Formula  System  Functional  Remark  ΔE<sub>rxn</sub> [eV]  E<sub>rxn</sub> to the product, at the best site located [eV]
clean InAs(110) surface  reaction Bi (adatom) + As (top layer) → Bi (top layer) + As (adatom) (an adatom's exchange into the top layer), A = 1.57 nm² per surface cell  HSE06-D3(BJ)//r2SCAN+rVV10  not checked against measurements  0.57  0.49